We ran HSE06, with the vacuum from r²SCAN+rVV10 on a (001)-oriented surface of αII-VO(PO4) and found that its HSE06 ionisation potential (IP) is 9.66 eV and its EA (HSE06) is 6.01 eV.

We ran HSE06, with the vacuum from r²SCAN+rVV10 on the (10-11) surface of CdAs2O6 [P-31m] and found that its HSE06 ionisation potential (IP) is 9.26 eV and its EA (HSE06) is 5.02 eV.

When a (001)-oriented surface of Br2 S2 Ta1 [P-1] is calculated with HSE06, with the vacuum from r²SCAN+rVV10, the HSE06 ionisation potential (IP) is 5.69 eV and the EA (HSE06, most stable surface) is 3.34 eV.

When the (110) surface of Ga2I3 [P21/c] is calculated with HSE06, with the vacuum from r²SCAN+rVV10, the HSE06 ionisation potential (IP) is 6.13 eV and the EA (HSE06, most stable surface) is 3.10 eV.

When a (110)-oriented surface of Cl1 I1 Tl2 [P4/mmm] is calculated with HSE06, with the vacuum from r²SCAN+rVV10, the HSE06 ionisation potential (IP) is 5.84 eV and the EA (HSE06, most stable surface) is 3.51 eV.

We ran HSE06, with the vacuum from r²SCAN+rVV10 on the (111) surface of half-Heusler HfCoSb [F-43m] and found that its HSE06 ionisation potential (IP) is 4.72 eV and its EA (HSE06) is 3.23 eV.

When the (001) surface of Th2COF2 [P-4m2] is calculated with HSE06, with the vacuum from r²SCAN+rVV10, the HSE06 ionisation potential (IP) is 4.09 eV and the EA (HSE06) is 1.67 eV.

We ran HSE06, with the vacuum from r²SCAN+rVV10 on the (0001) surface of SrCdI3 [R-3] and found that its HSE06 ionisation potential (IP) is 5.41 eV and its EA (HSE06, most stable surface) is 3.09 eV.

When the (11-20) surface of LiMgInF6 [P321] (against: InP) is calculated with HSE06, with the vacuum from r²SCAN+rVV10, the HSE06 ionisation potential (IP) is 11.22 eV and the EA (HSE06) is 3.47 eV.

When a (10-11)-oriented surface of Bi2 O6 Sr1 [P-31m] is calculated with HSE06, with the vacuum from r²SCAN+rVV10, the HSE06 ionisation potential (IP) is 8.46 eV and the EA (HSE06) is 5.65 eV.

We ran HSE06, with the vacuum from r²SCAN+rVV10 on a (100)-oriented surface of Cl4 Nb1 O1 Tl1 [C2] and found that its HSE06 ionisation potential (IP) is 7.90 eV and its EA (HSE06, most stable surface) is 5.29 eV.

When a (010)-oriented surface of Bi1 N2 O8 Tl1 [P2221] is calculated with HSE06, with the vacuum from r²SCAN+rVV10, the HSE06 ionisation potential (IP) is 9.09 eV and the EA (HSE06) is 6.48 eV.